{"compound": "gaseous BF3(SMe2)⁺", "system": "doublet, in loosely held pieces, cation of: (dimethyl sulfide)trifluoroboron", "method": "ωB97X-D3(BJ)", "net atomic charge of boron in the Hirshfeld scheme [e]": 0.45, "lowest net atomic charge on F from Hirshfeld population analysis [e]": -0.15, "Hirshfeld charge of the most positive fluorine atom [e]": -0.12, "Hirshfeld N_α − N_β for the B atom": 0.00, "minimum Hirshfeld atomic spin population ρ_s(F)": 0.00, "highest F Hirshfeld spin population": 0.01}
{"compound": "gaseous BMe(OH)⁺", "system": "singlet, cation of: hydroxo(methyl)boron", "method": "ωB97X-D3(BJ)", "net atomic charge of boron in the Hirshfeld scheme [e]": 0.57, "Hirshfeld charge on the CH₃ ligand [e]": 0.24, "net Hirshfeld charge of the hydroxide ligand [e]": 0.19}
{"compound": "gaseous BCl2(OMe)⁺", "system": "doublet, cation of: dichloro(methoxy)borane", "method": "ωB97X-D3(BJ)", "net atomic charge of boron in the Hirshfeld scheme [e]": 0.31, "lowest net atomic charge on Cl from Hirshfeld population analysis [e]": 0.26, "Hirshfeld charge of the most positive chlorine atom [e]": 0.30, "Hirshfeld charge of the OMe group [e]": 0.13, "Hirshfeld N_α − N_β for the B atom": 0.02, "minimum Hirshfeld atomic spin population ρ_s(Cl)": 0.46}
{"compound": "gaseous BI⁺", "system": "doublet, cation of: boron monoiodide", "method": "ωB97X-D3(BJ)", "net atomic charge of boron in the Hirshfeld scheme [e]": 0.46, "net atomic charge of iodine in the Hirshfeld scheme [e]": 0.54, "Hirshfeld N_α − N_β for the B atom": 0.89, "Hirshfeld N_α − N_β for the I atom": 0.11}
{"compound": "gaseous BMe(NH2)2⁺", "system": "doublet, cation of: diamino(methyl)borane", "method": "ωB97X-D3(BJ)", "net atomic charge of boron in the Hirshfeld scheme [e]": 0.26, "Hirshfeld charge on the CH₃ ligand [e]": 0.04, "sum of Hirshfeld atomic charges within each amido ligand [e]": 0.35, "Hirshfeld N_α − N_β for the B atom": -0.01, "CH3 spin population (Hirshfeld)": -0.01, "net Hirshfeld spin per NH2 fragment": 0.52}
{"compound": "gaseous BH(AsH3)⁻", "system": "doublet, rearranged, anion of: (arsine)hydridoboron", "method": "ωB97X-D3(BJ)", "net atomic charge of boron in the Hirshfeld scheme [e]": -0.32, "Hirshfeld N_α − N_β for the B atom": 0.67}
{"compound": "gaseous BHMe2⁺", "system": "doublet, cation of: dimethylborane", "method": "ωB97X-D3(BJ)", "net atomic charge of boron in the Hirshfeld scheme [e]": 0.35, "Hirshfeld charge on the terminal H atom bonded to the central B [e]": 0.10, "least positive Hirshfeld charge on one methyl ligand [e]": 0.16, "most positive Hirshfeld charge of an individual coordinated methyl group [e]": 0.38, "Hirshfeld N_α − N_β for the B atom": 0.26, "Hirshfeld atomic spin population of the lone hydrogen atom on the central boron": 0.20}
{"compound": "gaseous B(OEt)2⁺", "system": "singlet, cation of: diethoxoboron", "method": "ωB97X-D3(BJ)", "net atomic charge of boron in the Hirshfeld scheme [e]": 0.53, "Hirshfeld charge on each ethoxo ligand [e]": 0.23}
{"compound": "gaseous BCl2(OtBu)⁺", "system": "doublet, cation of: (tert-butoxy)dichloroborane", "method": "ωB97X-D3(BJ)", "net atomic charge of boron in the Hirshfeld scheme [e]": 0.24, "q_Hirshfeld per Cl atom [e]": 0.05, "Hirshfeld charge on the tert-butoxide ligand [e]": 0.67, "Hirshfeld N_α − N_β for the B atom": 0.01, "Hirshfeld spin population per Cl atom": 0.04, "OtBu Hirshfeld spin population": 0.94}
{"compound": "gaseous BCpCl2⁻", "system": "doublet, anion of: dichloro(cyclopentadienyl)borane", "method": "ωB97X-D3(BJ)", "net atomic charge of boron in the Hirshfeld scheme [e]": 0.03, "charge on the Cp moiety from Hirshfeld population analysis [e]": -0.56, "lowest net atomic charge on Cl from Hirshfeld population analysis [e]": -0.25, "Hirshfeld charge of the most positive chlorine atom [e]": -0.22, "Hirshfeld N_α − N_β for the B atom": 0.14, "total Hirshfeld spin population of the C5H5 fragment": 0.81}
{"compound": "gaseous BHMeCl", "system": "name: chloro(methyl)borane", "method": "ωB97X-D3(BJ)", "net atomic charge of boron in the Hirshfeld scheme [e]": 0.17, "Hirshfeld charge on the terminal H atom bonded to the central B [e]": -0.05, "Hirshfeld charge on the CH₃ ligand [e]": -0.04, "net atomic charge of chlorine in the Hirshfeld scheme [e]": -0.08}
{"compound": "gaseous BMe3(OH2)⁺", "system": "doublet, cation of: aquatrimethylboron", "method": "ωB97X-D3(BJ)", "net atomic charge of boron in the Hirshfeld scheme [e]": 0.21, "least positive Hirshfeld charge on one methyl ligand [e]": 0.02, "most positive Hirshfeld charge of an individual coordinated methyl group [e]": 0.26, "Hirshfeld charge on the aqua ligand [e]": 0.49, "Hirshfeld N_α − N_β for the B atom": 0.15, "lowest Hirshfeld ligand spin population ρ_s(CH3)": 0.07}
{"compound": "gaseous B(NMe2)2⁻", "system": "singlet, anion of: bis(dimethylamido)boron", "method": "ωB97X-D3(BJ)", "remark": "the ion is at best metastable", "net atomic charge of boron in the Hirshfeld scheme [e]": -0.34, "net Hirshfeld charge of each dimethylamido group [e]": -0.33}
{"compound": "gaseous BMe2(SMe)", "system": "name: (methanethiolato)dimethylborane", "method": "ωB97X-D3(BJ)", "net atomic charge of boron in the Hirshfeld scheme [e]": 0.13, "Hirshfeld group charge of each methyl ligand [e]": -0.06, "Hirshfeld charge on the methanethiolato ligand [e]": -0.01}
{"compound": "gaseous BCl2Br⁺", "system": "doublet, cation of: bromodichloroborane", "method": "ωB97X-D3(BJ)", "net atomic charge of boron in the Hirshfeld scheme [e]": 0.21, "lowest net atomic charge on Cl from Hirshfeld population analysis [e]": 0.13, "Hirshfeld charge of the most positive chlorine atom [e]": 0.20, "net atomic charge of bromine in the Hirshfeld scheme [e]": 0.45, "Hirshfeld N_α − N_β for the B atom": 0.01, "minimum Hirshfeld atomic spin population ρ_s(Cl)": 0.00}
{"compound": "gaseous BH2Et⁺", "system": "doublet, cation of: ethylborane", "method": "ωB97X-D3(BJ)", "net atomic charge of boron in the Hirshfeld scheme [e]": 0.24, "Hirshfeld charge of the least positive terminal H on the central B [e]": 0.01, "highest Hirshfeld charge on a terminal H atom bonded to the central B [e]": 0.03, "Hirshfeld charge of the ethyl ligand [e]": 0.72, "Hirshfeld N_α − N_β for the B atom": 0.23, "lowest Hirshfeld spin population among terminal H ligands on the B center": 0.01}
{"compound": "gaseous BH2(NCO)", "system": "name: (isocyanato)borane", "method": "ωB97X-D3(BJ)", "net atomic charge of boron in the Hirshfeld scheme [e]": 0.23, "q_Hirshfeld per H atom [e]": -0.05, "Hirshfeld charge on the isocyanato ligand [e]": -0.13}
{"compound": "gaseous BMe2(NH3)⁻", "system": "singlet, in loosely held pieces, anion of: amminedimethylboron", "method": "ωB97X-D3(BJ)", "remark": "the ion is at best metastable", "net atomic charge of boron in the Hirshfeld scheme [e]": -0.24}
{"compound": "gaseous BCl(NEtMe)⁻", "system": "singlet, anion of: chloro(ethylmethylamido)boron", "method": "ωB97X-D3(BJ)", "net atomic charge of boron in the Hirshfeld scheme [e]": -0.36, "net atomic charge of chlorine in the Hirshfeld scheme [e]": -0.33, "Hirshfeld group charge of the methylethylamido (NMeEt) ligand [e]": -0.31}
{"compound": "gaseous BFCl2", "system": "name: dichlorofluoroborane", "method": "ωB97X-D3(BJ)", "net atomic charge of boron in the Hirshfeld scheme [e]": 0.25, "net atomic charge of fluorine in the Hirshfeld scheme [e]": -0.13, "q_Hirshfeld per Cl atom [e]": -0.06}
{"compound": "gaseous B(NH2)3", "system": "name: triaminoborane", "method": "ωB97X-D3(BJ)", "net atomic charge of boron in the Hirshfeld scheme [e]": 0.19, "sum of Hirshfeld atomic charges within each amido ligand [e]": -0.07}
{"compound": "gaseous B(SiH3)Cl2⁺", "system": "doublet, cation of: dichloro(silyl)borane", "method": "ωB97X-D3(BJ)", "net atomic charge of boron in the Hirshfeld scheme [e]": 0.21, "total charge of the silyl moiety in the Hirshfeld scheme [e]": 0.45, "q_Hirshfeld per Cl atom [e]": 0.17, "Hirshfeld N_α − N_β for the B atom": 0.28, "Hirshfeld spin on the silyl ligand": 0.40, "Hirshfeld spin population per Cl atom": 0.16}
{"compound": "gaseous BMeI⁻", "system": "singlet, anion of: iodo(methyl)boron", "method": "ωB97X-D3(BJ)", "net atomic charge of boron in the Hirshfeld scheme [e]": -0.31, "Hirshfeld charge on the CH₃ ligand [e]": -0.23, "net atomic charge of iodine in the Hirshfeld scheme [e]": -0.46}
{"compound": "gaseous BH2Ph⁺", "system": "doublet, cation of: phenylborane", "method": "ωB97X-D3(BJ)", "net atomic charge of boron in the Hirshfeld scheme [e]": 0.26, "charge from Hirshfeld population analysis on each terminal H bound to the central B [e]": 0.00, "Hirshfeld charge on the phenyl ligand [e]": 0.75, "Hirshfeld N_α − N_β for the B atom": 0.04, "Hirshfeld spin on each terminal H bound directly to the central B": 0.03, "Hirshfeld spin population on the phenyl ligand": 0.90}